DFT results

Calculations on Al at the Si position (site 2 of 2) in tetragonal Ti5Si4 [P41212, tetragonal] (site fraction 1/16) with HSE06 yield a density of electronic states g(E) within roughly 0.4 eV on either side of the Fermi level of 0.459 states/eV per atom.
With PET-OMat-S (machine-learned potential), we obtain for a neutral Ga-site vacancy (site 1 of 2) in tetragonal Ga2Mg3Si3N8 [P-4, tetragonal] (relative to the pure elements, supercell of 32 atoms) a formation energy of 7.30 eV.
Calculations on Ge at the Ga position (site 1 of 3) in orthorhombic Ga3In3As2Sb4 [Pmm2, orthorhombic] (site fraction 1/6) with r2SCAN+D3(BJ) (remark: doubtful) yield an energy of substitution of 1.07 eV.
With HISS, we obtain for the (010) surface of TiWB2 [Pmc21] (9.0 Å film) (remark: doubtful: it includes the strain energy of another functional's geometry) a surface energy of 4.59 J m⁻².
Calculations on Sn substituting for In in Pd8In2Bi [Cmmm] (1 in 6) with r2SCAN yield an energy of substitution of -0.03 eV.
Calculations on a free-standing 2D crystal of Sn3MgO4 with LAK (remark: doubtful) yield a valence band maximum below the vacuum level of 3.25 eV.
Calculations on Sn at the Al position in rhombohedral Al3WHf2 [R-3m, rhombohedral] (site fraction 1/12) with LDA yield a density of electronic states g(E) within roughly 0.4 eV on either side of the Fermi level of 0.638 states/eV per atom.
Calculations on the (100) surface of CoTe2 [C2/m] (9.6 Å film) with MS-PBEl yield an E_vac − EF of 4.79 eV.
Calculations on tetragonal ordered Hf0.5Zr1.5Pd [P4mm, tetragonal] with r2SCAN yield a V/N of 19.8 Å^3/atom.
Calculations on a neutral H interstitial in FePt3 [P63/mmc] (24-atom cell, Pt-rich) with vdW-DF2 (remark: doubtful: it includes the strain energy of another functional's geometry) yield a formation energy of 1.34 eV.
With rMS-RPBEl, we obtain for a neutral Bi-on-Au antisite in Cs2AuBi [Cmcm] (32-atom cell) a computed widest band gap in the vicinity of the Fermi level of 0.530 eV and a computed occupied-unoccupied gap of 0.530 eV.
Calculations on orthorhombic MgTe [Pmmn, orthorhombic] with HSE06 yield an a-axis length of 4.559 Å, a b-axis lattice constant of 14.02 Å, a lattice parameter c of 6.813 Å, a density of 3.475 g/cm^3, a mean nearest-neighbor separation of 2.787 Å and a shortest interatomic distance of 2.782 Å. When MgTe (wurtzite, P63mc) is measured, the density is 3.85 g/cm³.
Calculations on the (001) facet of tetragonal Rh4MgGe6 [I-42m, tetragonal] (9.0 Å thin film) with rev-vdW-DF2 yield a density of electronic states g(E) within roughly 0.2 eV on either side of the Fermi level of 0.447 states/eV per atom.
Calculations on the (11-20) facet of rhombohedral InPd2Sr [R-3m, rhombohedral] (11.5 Å thin film) with PBEsol yield a computed VBM–CBM gap of 0.00 eV.
Calculations on a (110) film of Nb4Mo (about 10 Å thick ({310} on the underlying cubic axes)) with PBEsol yield a density of electronic states g(E) within roughly 0.2 eV on either side of the Fermi level of 1.060 states/eV per atom.
Calculations on a neutral V vacancy (site 2 of 4) in V15Ru [Pm-3m] (32-atom cell) with PBEsol yield a density of electronic states g(E) within roughly 0.4 eV on either side of the Fermi level of 1.373 states/eV per atom.
Calculations on a neutral Se vacancy (site 2 of 3) in Pb4Sn3S4Se3 [Cm] (42-atom cell, from the pure elements) with PET-OMAD-S (machine-learned potential) yield a formation energy of 1.80 eV.
Calculations on B at the C position in monoclinic TaTi3C [C2/m, monoclinic] (site fraction 1/6) with r2SCAN+SOC (remark: doubtful: it includes the strain energy of another functional's geometry) yield an energy of substitution of 1.37 eV.
Calculations on tetragonal AuNi [P4/nmm, tetragonal] with r2SCAN yield a density of electronic states g(E) within roughly 0.2 eV on either side of the Fermi level of 0.728 states/eV per atom, a Fermi-surface average of vF of 3.779 10⁵ m/s and a largest on-site spin moment of 0.735 μ_B.
Calculations on the (010) surface of In4GaTe5 [Immm] (12.3 Å film) with HSE06 yield an E_vac − EF of 4.45 eV.
Calculations on Sb substituting for Sn (site 2 of 2) in NbMoSn2S8 [Pmm2] (1 in 4) with r2SCAN+SOC yield a density of electronic states g(E) within roughly 0.4 eV on either side of the Fermi level of 0.325 states/eV per atom.
With r2SCAN, we obtain for the (10-11) surface of Nb6Cu7 [R-3m] (8.4 Å film) a surface energy of 2.29 J m⁻².
Calculations on Ba4Ir2AlGa [Pm] with HSE06 yield a density of electronic states g(E) within roughly 0.4 eV on either side of the Fermi level of 0.784 states/eV per atom and a formation energy referenced to the R3m phases of Ba2IrAl and Ba2IrGa of -0.893 meV/atom.
Calculations on a neutral Ga interstitial in In5GaP3As3 [Pm] (24-atom cell, from the pure elements) with PET-OMAD-S (machine-learned potential) yield a formation energy of 1.62 eV.